Calculated properties

According to HSE06, a vacancy–Al defect pair (Vac$_{\mathrm{O}}$–Al$_{\mathrm{Zr}}$) in monoclinic zirconia (charge 0, spin 1/2, on the O site with 3 Zr at a mean 2.09 Å, about C1 symmetry, nucleus: Zr with 6 O at 2.04 to 2.29 Å, 3.45 Å from the atom with the most spin) (remark: hardly checked against measurements for such a metal; much of the isotropic part may be the PAW potential's error; the isotropic part is numerically unsure by about 3 MHz; the orbital term is left out, and may be large; the isotropic part lacks core polarization) has a ⁹¹Zr principal hyperfine coupling constant of smallest magnitude of -37.4 MHz, a ⁹¹Zr hyperfine interaction tensor eigenvalue of second-largest magnitude of -46.6 MHz and a ⁹¹Zr hyperfine interaction tensor eigenvalue of greatest magnitude of -75.6 MHz.